Computed values

When the rhombohedral PbSiGe$_{2}$(11$\bar{2}$0) surface (R3m) (8.5 Å slab) is calculated with DFT-PBE, the surface energy γ is 0.6 J m⁻².

When the (11-20) surface of BiAs (R3m) (16.7 Å film) is calculated with DFT-HSE06, the theoretical minimum direct band gap is 0.691 eV.

We ran PBEsol+D3 on a neutral Ga-site vacancy (VGa) in GaP (32-atom simulation cell) (remark: doubtful: the moment doesn't fit the electron count, so bands are partly filled on this k-mesh) and found that its net spin magnetic moment per cell is 1.889 μB and its maximum local spin moment is 0.129 μB.

When trigonal ordered Ge$_{0.5}$Si$_{4.5}$C (P3m1) is calculated with DFT-PBE, the density of states within about 0.4 eV of the Fermi energy is 0.092 states/eV per atom.

We ran DFT-PBEsol on the hexagonal CoAg(11$\bar{2}$0) surface (P$\bar{6}$m2) (9.3 Å slab) and found that its surface energy γ is 1.2 J m⁻².

We ran DFT-r2SCAN on a vanadium-on-Re substitution in cubic ReO$_{3}$ (on 1 of 8 sublattice sites) and found that its density of states within about 0.4 eV of the Fermi energy is 0.224 states/eV per atom.

We ran rev-vdW-DF2 on an atomically thin sheet of rhombohedral NbSSe (R3m) (1L nanosheet) and found that its density of states within about 0.2 eV of the Fermi energy is 0.940 states/eV per atom.

We ran PET-OMat-S (machine-learned potential) on an I-on-S substitution (IS) in trigonal HfSTe (P3m1) (on 1 of 9 sublattice sites) (remark: doubtful: it includes the strain energy of another functional's geometry) and found that its energy of substitution is 1.0 eV.

When Cd substituting for Ga (site 3 of 6) in a sheet of Ga6SeS5 (1 in 18) is calculated with HSEsol (remark: doubtful), the CBM depth below vacuum is 5.7 eV.

When the WC-type VN(11$\bar{2}$0) surface (8.1 Å slab) is calculated with DFT-PBEsol, the theoretical bandgap is 0.0 eV. In experiments on bulk VN (NaCl type, Fm-3m), the band gap is 0 eV (a metal, no gap).

When a neutral B-site vacancy (VB) in AlB2-type MnB$_{2}$ (Mn-rich environment, 24 atoms per supercell) is calculated with PET-OMat-S (machine-learned potential), the energy of formation is 0.0 eV.

We ran DFT-PBEsol on the (100) surface of GaAl2As3 (Imm2) (4.0 Å film) and found that its CBM depth below vacuum is 3.8 eV.

We ran PET-OMat-S (machine-learned potential) on the L10 TiGa(110) surface (15.7 Å slab) and found that its surface energy γ is 1.4 J m⁻².

When a neutral Mo vacancy in WMoS4 (P-6m2) (24-atom cell, from the pure elements) is calculated with PET-OMat-S (machine-learned potential) (remark: doubtful: it includes the strain energy of another functional's geometry), the energy of formation is 6.4 eV.

When MnMoN2 (P63/mmc) is calculated with DFT (LDA), the magnetic moment per atom is 0.5 μB per atom.

When an atomically thin sheet of monoclinic NbMoS$_{4}$ (Cm) (2 layers thick) is calculated with PBE+D3(BJ), the ⟨d$_{NN}$⟩ is 2.418 angstrom, the geometric thickness (center to center of the outermost atoms) is 9.035 angstrom and the average layer spacing d$_{avg}$ is 5.886 angstrom.